DFT results

rVV10 run on TaMo2S3Se3 (Cm, no. 8), ultrathin sheet, 1 layer (remark: doubtful) finished: work function φ = 5.62 eV
SOGGA run on Ni4Au3In2 (C2/m, no. 12) finished: atomic volume = 14.4 Å3/atom
rMS-RPBEl run on Pd2NiZn (P4/mmm, no. 123) finished: density of states N(E) averaged over approximately E_F ± 0.4 eV = 0.864 states/eV per atom
DFT-LDA run on SrY2S3 (P-3m1), Se substituting for S (next to 6 Y), 1 in 12 finished: density of states N(E) averaged over approximately E_F ± 0.4 eV = 0.333 states/eV per atom
OFR2 run on Ta5WAl2C4 (P-3m1), neutral Ta vacancy (site 3 of 3), 48-atom cell, from the pure elements (remark: doubtful: it includes the strain energy of another functional's geometry) finished: E_form = 4.43 eV
r²SCAN run on RbLiHgF6 (P312) finished: density of states N(E) averaged over approximately E_F ± 0.4 eV = 0.607 states/eV per atom
r²SCAN run on V6B3C (C2/m, no. 12) finished: density of states N(E) averaged over approximately E_F ± 0.4 eV = 0.479 states/eV per atom, mixing energy relative to V3C2 and V3B2 in the Cmcm structure = -77.74 meV atom⁻¹
GGA-PBEsol run on Hf2TiPt9 (P4/mmm, no. 123), neutral platinum on the hafnium site, 48-atom cell, from the pure elements (remark: doubtful) finished: E_form = 3.99 eV
r2SCAN+D3(BJ) run on Ag6Cu5Al (Amm2), neutral Cu vacancy (next to 7 Ag and 5 Cu), 36-atom cell finished: density of states N(E) averaged over approximately E_F ± 0.4 eV = 0.295 states/eV per atom
r2SCAN+rVV10 run on FeCoNi4 (110) (Pmm2, no. 25), 4.0 Å film (remark: doubtful: it includes the strain energy of another functional's geometry) finished: γ_surf = 2.47 J/m2
B1WC run on Ag2Ga2Se3Po (C2), neutral Po vacancy, 32-atom cell finished: theoretical largest eigenvalue gap in the neighborhood of the Fermi level = 1.427 eV, theoretical electronic gap between occupied and empty levels = 1.427 eV
SG4 run on Ca2Rh3As (R-3m, no. 166), neutral arsenic vacancy, 24-atom cell, from the pure elements (remark: doubtful: it includes the strain energy of another functional's geometry) finished: E_form = 4.20 eV